Formula; System; Method; Shortest bond from adsorbate C to surface Pd [Å]
hexafluoroacetylacetone in its enol form on the clean palladium (111) surface; adsorbed without dissociation, 0.95/nm²; rev-vdW-DF2; 2.15